At the r2SCAN level, the (110) surface of Ag2ClBr (I-42d) (10.6 Å film) shows an average nearest-neighbor distance of 2.557 Å, a film thickness (nucleus to nucleus) of 8.702 Å and a shortest interatomic distance d_min of 2.486 Å.
At the r2SCAN level, the (11-20) face of strontium rhodium arsenide (SrRhAs) (P6_3/mmc) (film 6.2 angstroms in thickness) shows an average nearest-neighbor distance of 2.641 Å, a film thickness (nucleus to nucleus) of 4.209 Å and a shortest interatomic distance d_min of 2.273 Å.
At the r2SCAN level, the (100) face of intermetallic FeIr2Rh (I-4m2) (film 7.5 angstroms in thickness) shows an average nearest-neighbor distance of 2.590 Å, a film thickness (nucleus to nucleus) of 5.692 Å and a shortest interatomic distance d_min of 2.561 Å.
According to r2SCAN, the (100) face of yttrium copper oxide (Y2Cu2O5) (C2/m) (film 5.7 angstroms in thickness) has an average nearest-neighbor distance of 1.976 Å, a film thickness (nucleus to nucleus) of 4.230 Å and a shortest interatomic distance d_min of 1.882 Å.
At the r2SCAN level, the (11-20) surface of In2GaNSb2 (P3m1) (4.1 Å film) shows an average nearest-neighbor distance of 2.352 Å, a film thickness (nucleus to nucleus) of 3.376 Å and a shortest interatomic distance d_min of 2.089 Å.
At the PBEsol level, a thin (10-10)-oriented layer of scandium indium nitride (Sc2InN) (slab thickness of about 14 Å, indexed in the ordered cell, In atoms nearest the surface replaced with Ga) shows an average nearest-neighbor distance of 2.382 Å, a thickness between the outermost atoms of 12.72 Å and a substituent–host nearest-neighbor distance in the film of 2.946 Å.
According to r2SCAN, the (110) face of Hg2As3Br (C2/c) (film 12.1 angstroms in thickness) has an average nearest-neighbor distance of 2.549 Å, a film thickness (nucleus to nucleus) of 12.21 Å and a shortest interatomic distance d_min of 2.434 Å.
At the r2SCAN level, the (11-20) face of InSbSnS (R3m) (film 7.1 angstroms in thickness) shows an average nearest-neighbor distance of 2.627 Å, a film thickness (nucleus to nucleus) of 5.293 Å and a shortest interatomic distance d_min of 2.542 Å.